rev-vdW-DF2 predicts that cyclo-CH(CH₂CH₃)CH₂CH₂CH₂CH₂_ads at the Ru(101̄1) surface has a change in zero-point energy upon adsorption of -0.09 eV, a Bader net charge Q_ads of 0.01 e, an adsorption-induced work function change at a coverage of one adsorbate per 0.93 nm² of -0.93 eV and a highest adsorbate normal-mode frequency (harmonic approximation) of 3024 cm-1.
rev-vdW-DF2 gives SiCl₂I(ads) → SiClI(ads) + Cl(ads) on Si-terminated Mo₃Si(110) (remark: not checked against measurements) a reaction energy for separately adsorbed reactants and products of 0.13 eV.
r2SCAN ΔSCF on r2SCAN+rVV10 geometries gives a Si atom (in C5H13O2Si; bonded to 2 O and C, and to O of the surface) of the adsorbed product of the step O-H* + Si(nPr)(OMe)3 → O-Si(nPr)(OMe)2* + MeOH on amorphous SiO₂ with 4.1 OH groups/nm² (coverage 0.69 per nm²) (remark: its lab check passed, but had no case like this; one small patch, and a learned potential made the glass; the surface is metastable, as it has a lower form; the product may have lower forms) a Si 2p3/2 core-level binding energy (CLBE, from the surface's pre-adsorption vacuum level, aligned to one measured peak) of 108.10 eV, a Si 2p3/2 binding energy shift relative to the substrate peak of -0.76 eV, an initial-state contribution to the substrate-referenced silicon 2p3/2 binding-energy shift of -0.76 eV and a final-state contribution to the Si 2p3/2 core-level shift relative to the substrate peak of 0.00 eV.
DFT (r2SCAN) gives a peroxide defect formed by hole self-trapping (charge state +2) in amorphous In-Ga-Zn-O (In:Ga:Zn = 1:3:6) (on atoms within a few Å of an O site at the top of the valence band, originally bonded to Zn at 1.95 Å, Zn at 1.96 Å, Zn at 2.04 Å, Zn at 2.06 Å, Fermi level at the conduction band minimum, against the perfect film) (remark: a learned potential made the glass; not checked against measurements, and a related check on crystals missed; one site in one model; the holes would rather be in the valence band) a defect formation energy, q = +2 of 3.89 eV.
DFT (r2SCAN) gives an H atom (neighbours Ga at 1.61 Å (which has 3 O), Zn at 1.88 Å (3 O); nearest O at 2.70 and 2.78 Å) at an O vacancy holding one H (charge -1; as H on metal; the missing O was bonded to 1 Ga and 2 Zn; nearest metals Ga at 1.8 Å, Zn at 2.0 Å, Zn at 2.7 Å, Ga at 3.0 Å and Ga at 3.3 Å) in a-InGaZnO₄ model prepared by cooling at 3 K/ps (remark: such values missed their lab check, which had only other elements; a learned potential made the glass; metals trap two of the electrons, and in HSE06 such forms are almost never as stable as charge +1; includes a lasting rearrangement of the glass) a quadrupolar coupling C_Q(²H) of 0.058 MHz and an electric field gradient asymmetry parameter of 0.40.
ωB97M-V/SMD//B3LYP-D4 predicts that the aqueous cleavage of the Si-Ge bond of Si(OSiH3)3-GeH3 (a cluster model of SiGe under its native oxide) by HF (3 further explicit waters, etchant at 1 mol/L, associative path) (remark: this method missed its lab check; a structure keeps a stray imaginary mode) has an electronic energy of the second intermediate (bond cleaved, new group on the central atom) relative to the separated reactants of -17.3 kJ/mol.
hybrid DFT (HSE06) predicts that As on Si's site next to interstitial F in diamond cubic Si [Fd-3m] (charge +1, spin 1/2, about Cs symmetry, nucleus: As with 4 Si at 2.39 to 2.42 Å, part of the defect, 2.4 Å from the atom with the most spin) (remark: this charge is never the stable one; probably depends on the cell's size; the isotropic part lacks core polarization; in a test radical the isotropic part was over 25% off the all-electron value) has an A_iso(⁷⁵As) of 483 MHz and a ⁷⁵As anisotropic hyperfine constant b (A∥ = a + 2b) of 8.15 MHz.
hybrid DFT (HSE06) predicts that an N vacancy in the near-interface region of SiO₂ on polar-face GaN (1.3 Å into the GaN from interface 1, the Ga face, (0001), of GaN against SiO2, at a site bonded to 4 Ga) (remark: one site in one model; a metastable level; the defect moves or rebonds away from this site; includes a wider rearrangement of the stack; not converged with the cell's size; this method missed its lab check; includes rebonding) has a defect transition level above the valence band of GaN for charge +2 → +1, without lattice relaxation after the transition of 3.38 eV, an E_rel (q: +2 → +1, after the vertical transition) of 1.84 eV and a mass-weighted structural difference between the equilibrium geometries in charge states +2 and +1 of 16.5 amu^½ Å.